crystal  space group  functional  DOS at the Fermi level [per eV per atom]
Ca₄PtAg₃  P4/mmm  DFT (r2SCAN)  0.60
HoCu₂In  Fm-3m  DFT (r2SCAN)  0.32
Rb₄AuO  Cmcm  r²SCAN+rVV10  0.20
VAlB₄  P6/mmm  DFT (r2SCAN)  0.16
Ba₃Sr₂Ca₂  C2/m  DFT (r2SCAN)  0.63
CaScTaIr₂  I-4m2  DFT (r2SCAN)  0.69
La₇Ru₂Ge₂  Imm2  DFT (r2SCAN)  0.86
Sc₃RhC₄  C2/m  DFT (r2SCAN)  0.19
Pd₅Au₂  C2/c  DFT (r2SCAN)  1.11
Zr₂Te  C2/m  DFT (r2SCAN)  0.49
SrPt₃Ge  Cmcm  DFT (r2SCAN)  0.21
Ba₂Cu₆P₃  P-62m  DFT (r2SCAN)  0.13
CaBi2Cu2O4Te2  I4/mmm  r²SCAN+rVV10  0.29
Pa₂NiBi₄  P-4m2  r²SCAN+rVV10  0.95
CaRhAs  I4/mmm  DFT (r2SCAN)  0.56
CaSc₂Ag₃  P4/mmm  DFT (r2SCAN)  0.71
Sr₂PdPt₃Al₄  P-4m2  DFT (r2SCAN)  0.47
LaRh3B2  P6/mmm  DFT (r2SCAN)  0.49
V₂WAl  P4/mmm  DFT (r2SCAN)  0.56
Hf₃Zr₇  Immm  DFT (r2SCAN)  1.07
LaRhTe  P63/mmc  DFT (r2SCAN)  0.27
Ba2Pt4Ge3Bi  P-4m2  DFT (r2SCAN)  0.47
TaS₂  P6₃/mmc  r²SCAN+rVV10  0.56
Ca₃Pt₂Zn  Pnma  DFT (r2SCAN)  0.38